{"compound": "low-density amorphous InGaZnO4 (5.24 g/cm³)", "system": "Ga atom (bonded to 5 O at 1.83 to 2.15 Å), quenched, defect-free, sample ID 7", "method": "LAK on r2SCAN geometries", "remark": "such values missed their lab check; a learned potential made the glass", "quadrupole coupling C_Q of ⁷¹Ga [MHz]": -12.9}
{"compound": "the aqueous cleavage of the Ge-Si bond of Ge(SiH3)(OH)2-SiH3 (a cluster model of SiGe) by F⁻", "system": "1 further explicit water, etchant at 1 mol/L, associative path", "method": "PBE0-D3(BJ)/SMD//B3LYP-D4", "remark": "this method missed its lab check; with so few waters the separated reactants lie too high, so the etchant seems too reactive", "Gibbs energy of the product complex relative to the separated reactants (25 °C) [kJ/mol]": 7.7}